{"formula": "CaMg3", "sg": "Pm-3m, cubic", "case": "on the lattice of Mg3Y", "xc": "HSE06 hybrid DFT", "density of electronic states g(E) within roughly 0.2 eV on either side of the Fermi level [states/eV per atom]": 0.499}
{"formula": "GaNbZn2", "sg": "P4/mmm, tetragonal", "xc": "BEEF-vdW", "elastic modulus C13 [GPa]": 72.56, "elastic modulus C33 [GPa]": 206.6, "elastic modulus C44 [GPa]": 85.43, "Hill-averaged Poisson ratio": 0.235, "longitudinal sound speed in the polycrystalline material [km s⁻¹]": 5.349, "S-wave velocity of the polycrystalline material [km s⁻¹]": 3.146}
{"formula": "Ni7Rh", "sg": "Fm-3m, cubic", "xc": "HSE06 hybrid DFT", "density of electronic states g(E) within roughly 0.2 eV on either side of the Fermi level [states/eV per atom]": 0.369, "electron spin polarization in an energy window around EF [%]": -43.67, "highest spin magnetic moment among all atomic sites [μ_B]": 1.144}
{"formula": "Cl2FLu", "sg": "C2/c, monoclinic", "xc": "DFT (PBEsol)", "direction-averaged optical dielectric constant": 3.663, "direction-averaged n(0)": 1.914}
{"formula": "half-Heusler ScPdSb", "sg": "F-43m", "xc": "SevenNet-l3i5+D3(BJ) (machine-learned potential)", "atomic volume [Å^3/atom]": 21}
{"formula": "V3Mo3Sn2", "sg": "R32", "xc": "DFT (PBEsol)", "formation energy per atom [eV/atom]": -0.1}
{"formula": "BeHgMg2S4", "sg": "R3m, rhombohedral", "xc": "HSE06 hybrid DFT", "Debye characteristic temperature from elastic data [K]": 281.0}
{"formula": "BaAl2O4", "sg": "C2", "case": "-3.6% uniaxial strain along [001]", "xc": "HSE06+BSE", "BSE refractive index at 589 nm": 1.796, "experimental value": "unstrained BaAl2O4 (P63): refractive index = 1.683 (at 589 nm)"}